DFT results

A Ga atom (bonded to 4 O; 3.80 Å from the defect) at interstitial H (charge -1; as a hydroxyl; nearest metals In at 2.4 Å, In at 2.5 Å, In at 2.5 Å, In at 2.9 Å and Ga at 3.2 Å) in amorphous In-Ga-O with In:Ga = 2:1 was studied in HSE06 on r2SCAN geometries (remark: such values missed their lab check; a learned potential made the glass; it may ionize in a larger cell; metals trap two of the electrons, and in HSE06 such forms are almost never as stable as charge +1; includes a lasting rearrangement of the glass), where its ⁷¹Ga quadrupolar coupling constant C_Q equals 4.3 MHz.
the reaction NiCp(NO)* + H* → Ni(NO)* + CpH* on Ni-terminated δ-Ni2Si(100) (axes b < a < c) precovered with 7.6 H per nm² (surface cell area 1.05 nm²) was studied in rev-vdW-DF2 (remark: this method missed its lab check on clean surfaces' barriers; the layer rearranges into a higher form than its reference, and a lower one may exist; the surface itself rearranges; the barrier may be too low, as DFT didn't follow the whole path; DFT didn't follow the whole path), where its activation barrier with respect to the separately adsorbed reactants equals 0.76 eV.